Simulation summary

Crystal	Symmetry	System	Method	Remark	log10 of the equilibrium association constant K = [XY]/([X][Y]) in dilute solution at 100 °C (pair and free-solute concentrations per host atom)	log10 of the equilibrium association constant K = [XY]/([X][Y]) in dilute solution at 400 °C (pair and free-solute concentrations per host atom)
Cu	Fm-3m	interstitial N paired with Rh substituting for Cu, 108-atom host supercell	PBEsol on rescaled r2SCAN geometries	not checked against measurements; only an order of magnitude, with no vibrational entropy	2.9	2.0
Ru	P63/mmc	interstitial C paired with Mn substituting for Ru, 96-atom host supercell	DFT (r2SCAN)	not checked against measurements; the functionals find different magnetic states; only an order of magnitude, with no vibrational entropy	5.0	3.1
Mo	Im-3m	Ru-O pair (Ru on Mo's site and interstitial O), 108-site supercell	PBEsol on rescaled r2SCAN geometries	not checked against measurements; the interaction reaches far, so further shells and periodic images may matter; only an order of magnitude, with no vibrational entropy	4.0	2.8